Calculated properties

DFT-HSE06 gives As_{Se} in Zn2OSe (I-42d) (1 in 8) (remark: doubtful) a computed maximum bandgap in the neighbourhood of the Fermi energy of 0.708 eV.
DFT (LDA) gives ordered GaP0.5Sb0.5 (C2/m) (remark: doubtful: it includes the strain energy of another functional's geometry) a ΔEf of -0.03 eV per atom.
DFT-r2SCAN predicts that H_{i}^{×} in Ti3Ni4Ge2Si2 (C2/m) (33-atom cell) has a largest atomic shift in the host crystal of 0.144 Å.
PET-OMAD-S (machine-learned potential) gives TiRuAgAl (I-4m2) a ΔEf of -0.31 eV per atom.